DFT results

BaSb (C2/m); GGA-PBEsol; bulk modulus K: 31 GPa